First-principles data

In the lab, MgCu2 (Fd-3m) shows a Debye temperature of 336 K (C15, from elastic constants). When cubic Laves phase MgCu₂ is calculated with optB88-vdW, the longitudinal wave velocity vl is 4.90 km/s, the S-wave velocity VS is 2.47 km/s and the Debye temperature θD is 337 K.